amorphous InGaZnO4, O atom (bonded to 1 Ga and 2 Zn; 3.82 Å from the defect) at interstitial H (charge +1; as a hydroxyl; nearest metals Zn at 2.3 Å, Zn at 2.6 Å, Zn at 2.6 Å, Zn at 2.7 Å and Ga at 2.8 Å) | HSE06 on r2SCAN geometries (remark: such values missed their lab check; a learned potential made the glass) | quadrupole coupling C_Q of ¹⁷O 5.33 MHz
amorphous InGaZnO_x (In/Ga/Zn molar ratio 5/1/6), O atom (bonded to 3 In and 1 Zn at 2.05 to 2.44 Å), quenched structure 2, no defects | r2SCAN with semicore states (remark: such values missed their lab check; a learned potential made the glass) | quadrupole coupling C_Q of ¹⁷O -2.74 MHz
amorphous In-Ga-Zn oxide (In:Ga:Zn = 2:1:1), O atom (bonded to 1 In, 2 Ga and 1 Zn at 1.83 to 2.27 Å), defect-free, quenched sample 3 | r2SCAN meta-GGA (remark: such values missed their lab check; a learned potential made the glass; the sign means little, as η is near 1) | quadrupole coupling C_Q of ¹⁷O -3.49 MHz | field-gradient asymmetry η 0.94
amorphous InGaZnO_x (In/Ga/Zn molar ratio 1/4/1), O atom (neighbours Ga at 1.85 Å (which has 4 O), Ga at 1.87 Å (4 O), Zn at 1.97 Å (5 O); 2.51 Å from the defect) at interstitial H (charge -1; as H on metal; nearest metals Ga at 1.6 Å, Zn at 2.5 Å, Ga at 2.7 Å, In at 2.9 Å and In at 3.3 Å) | LAK on r2SCAN geometries (remark: such values missed their lab check; a learned potential made the glass; usually not the lowest form at this charge) | quadrupole coupling C_Q of ¹⁷O 5.29 MHz | field-gradient asymmetry η 0.37